First-principles data

bixbyite In2O3 in Ia-3, #206, point defect H_i, charge state +1 by PBEsol -> 3rd shortest H–In interatomic distance 2.62 angstrom, H–In stretching force constant for the 3rd nearest In atom 1.6 eV/Å²